Crystal; Space group; Theory; Formation energy per atom [eV per atom]; expt.
phosphorus; P6/mmm, No. 191; r2SCAN+rVV10; 0.53; P (red): formation enthalpy -17.6 kJ/mol, or -0.182 eV/atom (298.15 K)